Calculated properties

The reaction O-H* + Ti(NMe2)4 → O-Ti(NMe2)3* + HNMe2 (Ti(NMe2)4 = tetrakis(dimethylamido)titanium) at a full inhibitor layer of bis(dimethylamino)dimethylsilane (bound by SiMe2(NMe2)2 + H* → SiC4H12N* + C2H7N; 2.1 per nm²), less one molecule per cell, on OH-terminated amorphous SiO2 (4.1 OH nm⁻²) (1.45 nm² cell) was studied in ωB97M-V//r²SCAN+rVV10 (remark: not checked against measurements; one patch of a glass that a learned potential made; the reference layer relaxed to a lower form; the slab has a lower form), where its energy of the transition state with respect to the separated reactants equals -0.74 eV, its activation energy Ea referenced to the adsorbed state equals 0.11 eV, its ETS(inhibited) − ETS(uninhibited), each at its best site equals 0.60 eV, its reaction energy with the products still adsorbed, referenced to the separated reactants equals -1.70 eV and its ΔE, separated reactants → separated products equals -1.37 eV.